Simulation summary

CsYCdBr6 in No. 149, neutral point defect Li_{i}, 27-atom cell, chemical potentials of the pure elements by LDA (remark: doubtful: it includes the strain energy of another functional's geometry) => defect formation energy -0.8 eV
Cs2LiPO4 in No. 36, neutral point defect V_{Cs} (7-fold site), periodic cell with 32 atoms by MS-B86bl => total magnetic moment per cell 0.999 μ_B, maximum atom-resolved spin moment 0.106 μ_B
Zn2PBr in No. 115 by r2SCAN => a 4.053 Å, c-axis lattice parameter 5.656 Å
RbMgCrBr6 in P312 by PET-OMat-S (machine-learned potential) => single-crystal elastic constant C44 5.31 GPa, Hill-averaged Poisson ratio 0.290, vL (polycrystal) 2.626 km s⁻¹, transverse elastic wave velocity in the polycrystal 1.428 km s⁻¹, Debye temperature from elastic constants 145.5 K
NiTi2O5(001) slab in No. 63, 9.8-Å-thick slab by r2SCAN => magnetic moment per atom 0.2 μ_B/atom
AcLaS4, (010)-oriented slab, thickness: approx. 8 Å, indexing: ordered cell by PBEsol => a 7.607 Å, length of lattice vector b 8.040 Å, avg. NN distance rNN 2.589 Å, thickness between the outermost atoms 5.244 Å
RhSb3Se6S2 in No. 12 by r2SCAN+D3(BJ) => E_form -0.3 eV per atom
theta-alumina in No. 12, point defect W_{Al} (4-fold site), sublattice concentration 1/12 by r2SCAN => total magnetic moment per cell 3 μ_B